Simulation summary

Q: What does r2SCAN+rVV10 with HSE06 band edges give for the ε-GaSe (0001)/Er2O2Se (0001) heterointerface (remark: 4f levels left out)?
A: The valence offset (film less substrate) is -1.05 eV and the conduction offset (film less substrate) is -2.25 eV.

Q: What does r2SCAN+rVV10 give for ScPO4 (100) with a W (110) overlayer?
A: The spacing is 2.09 Å.

Task: estimate the r2SCAN+rVV10 result for a Cs2SnCl6 (100)/BP (100) junction.
Answer: work of separation 0.124 J/m², shortest distance across 3.35 Å and interface dipole -0.492 eV

Task: estimate the a dielectric-dependent hybrid + SOC result for the β-Ga2O3–β-Al1.5In0.5O3 heterointerface, strained to β-Ga2O3 (001).
Answer: electron barrier from the first layer into the second 0.813 eV, computed first layer's gap 5.04 eV and computed second layer's gap 6.11 eV

Q: What does r2SCAN with HSE06 band edges give for NiSi2 on ZnTe(110) (remark: this method failed a lab check: a barrier's change between two contacts on one III–V crystal; this method failed a lab check: a barrier's change between two nitrides or other such compounds on Si or Ge)?
A: The electron barrier is 1.36 eV and the hole barrier is 0.596 eV.

Task: estimate the r2SCAN result for an Al0.5Si0.5O1.27N0.32/GaN gate stack (remark: a learned potential made the glass).
Answer: insulator density 2.52 g/cm³ and insulator's optical permittivity 2.60

Q: What does r2SCAN+rVV10 with HSE06 band edges give for the cubic CdSe (110)/Y3Al5O12 (110) heterointerface?
A: The valence offset (film less substrate) is 1.94 eV and the conduction offset (film less substrate) is -2.92 eV.

Q: What does r2SCAN+rVV10 give for a CuAl2 (101)/HfSe3 (101) junction (remark: this method failed a lab check: work of separation)?
A: The work of separation is 1.11 J/m².

Task: estimate the PBEsol result for Sc6Fe2Pb in Immm, #71.
Answer: density 5.44 g/cm³, energy above competing phases -8 meV/atom and states at Fermi level 0.87 per eV per atom

Task: estimate the r2SCAN+rVV10 with HSE06 band edges result for the BaF2 (110)/cubic CdS (110) heterointerface.
Answer: valence offset (film less substrate) -3.54 eV and conduction offset (film less substrate) 3.18 eV

Q: What does r2SCAN+rVV10 give for a SrMg2Sb2 (0001)/CaS (100) junction?
A: The work of separation is 0.761 J/m², the shortest distance across is 2.57 Å and the interface dipole is 0.852 eV.

Task: estimate the r2SCAN+rVV10 result for a vertical InOBr/Mo0.75W0.25Se2 heterostructure of monolayers.
Answer: binding energy 12.6 meV/Å², spacing 3.50 Å and interface dipole -0.0125 eV